{"formula": "Mg2Ir3Ga", "sg": "R-3m", "xc": "LDA", "DOS within ~0.2 eV of E_F [states/eV per atom]": 0.925}
{"formula": "MnIn2", "sg": "P4/mmm", "xc": "GGA-PBEsol", "average volume per atom [Å3/atom]": 20.4}
{"formula": "β-cristobalite silicon dioxide", "sg": "I-42d", "case": "shear strain of +6.75% between the [100] and [001] directions", "xc": "SG4", "calculated energy band gap [eV]": 5.76, "measured": "unstrained SiO2 (phase not stated): band gap = 9.0 eV (300 K)"}
{"formula": "RbUF6", "sg": "R-3", "xc": "HSE", "average volume per atom [Å3/atom]": 18.7}
{"formula": "SrZrWO6", "sg": "P312", "xc": "HSE", "calculated lowest direct bandgap [eV]": 5.120}
{"formula": "Hf2ZrSn2S10", "sg": "P-3m1", "xc": "HSE06+D3(BJ)", "remark": "doubtful: it includes the strain energy of another functional's geometry", "formation energy [eV per atom]": -1.35}
{"formula": "AuRhO2", "sg": "R-3m", "case": "shear strain of +3.6% between the [1-100] and [0001] directions", "xc": "r²SCAN", "optical absorption threshold at 10 per micron [eV]": 1.538, "reflectance R at λ = 589 nm [%]": 41.41, "real refractive index (589 nm)": 3.587, "optical extinction coefficient at a wavelength of 589 nm": 1.856, "real refractive index (193 nm)": 1.829, "optical extinction coefficient at a wavelength of 193 nm": 1.214}
{"formula": "AgPd5AlGa", "sg": "I4mm", "case": "at the lattice parameters of MgPd5AlGa", "xc": "GGA-PBEsol", "calculated energy band gap [eV]": 0.00}
{"formula": "InSiS3", "sg": "P-31m", "xc": "MACE-MPA-0+D3(BJ) (machine-learned potential)", "elastic constant C44 [GPa]": 6.44, "Poisson's ratio from the Hill-averaged bulk and shear moduli": 0.274}
{"formula": "CsAgF6", "sg": "R-3", "xc": "HSE", "remark": "doubtful", "conduction-band effective mass [m_e]": 3.42}
{"formula": "Ga2AlB2As5", "sg": "Cm", "case": "biaxially strained by -0.5% in the (010) plane", "xc": "GGA-PBEsol", "average volume per atom [Å3/atom]": 18.7}
{"formula": "MgPd2Ag", "sg": "Fm-3m", "xc": "AM05", "remark": "doubtful", "average band velocity magnitude at E_F [10⁵ m/s]": 9.506}
{"formula": "Y3PdCd2", "sg": "P4/mmm", "xc": "MS2", "remark": "doubtful: it includes the strain energy of another functional's geometry", "formation energy [eV per atom]": -0.54}
{"formula": "sodium hexafluorotantalate (NaTaF6)", "sg": "P42/mcm", "xc": "HSE", "remark": "doubtful", "conduction-band effective mass [m_e]": 6.40}
{"formula": "InAl3Sb3As", "sg": "P3m1", "case": "biaxially strained by +2% in the (11-20) plane", "xc": "PET-MAD-S 1.6 (machine-learned potential)", "average volume per atom [Å3/atom]": 29.8}
{"formula": "NaHg2GaS4", "sg": "I-42m", "case": "biaxially strained by +1.5% in the (001) plane", "xc": "GGA-PBEsol", "conduction-band effective mass [m_e]": 0.11}